crystal & symmetry & functional & density [g/cm³] & energy above competing phases [meV/atom] & cohesive energy [eV/atom] & states at Fermi level [per eV per atom] \\
\hline
La1 Ni2 Sb2 & P4/nmm, No. 129 & r2SCAN+rVV10 & 8.30 & -39 & 4.68 & 0.43 \\